Crystal, Space group, System, Functional, Remark, Result
Co₃Pd₂, "R3̄m, #166", -, PET-OMat-S (machine-learned potential), -, enthalpy of formation 0.1 eV/atom
Al3As2Sb, I-4m2, +1% biaxial strain in the (001) plane, PBEsol, -, calculated lowest direct band-gap energy E_dir 1.000 eV
CrTa₂C₃, "Immm, #71", +2% biaxial strain in the (001) plane, PBEsol, -, V/N 11 Å^3/atom
CuZn3O4, Imm2, -, SevenNet-0 (machine-learned potential), doubtful: it relaxed to a cell whose proportions differ from the given one's by over 8%, V/N 12 Å^3/atom
Pb₃CdO₄, -, "atomically thin sheet, +1.6% biaxial strain in its plane", LDA, -, CBM depth below vacuum 3.0 eV
OsTl₂Cl₃Br₃, "Fmm2, #42", -, PBE, -, net magnetic moment μ 0.2 μB per atom
Ga3AsSb2, Imm2, -, PBEsol, -, V/N 27 Å^3/atom
GaPt₈Sc₂Sb, "R3m, #160", -, MACE-MPA-0 (machine-learned potential), -, enthalpy of formation -0.6 eV/atom
Zr₂ZnPbO₆, "P4/mmm, #123", -, MACE-MPA-0 (machine-learned potential), -, enthalpy of formation -2.3 eV/atom
SnRbBr₃, "Pm3̄m, #221", -, PBE, -, average electron effective mass 0.13 m₀
W₃Hf₃C₅, "Cm, #8", +1.5% biaxial strain in the (001) plane, PBEsol, -, DOS near EF (about ±0.4 eV) 0.362 states/eV per atom; E_strain 7.934 meV per atom; average in-plane stress (σxx + σyy)/2 (tensile > 0) 7.038 GPa
Ni₃PtFe₄, "C2/m, #12", +2% biaxial strain in the (001) plane, PBE, -, net magnetic moment μ 1.6 μB per atom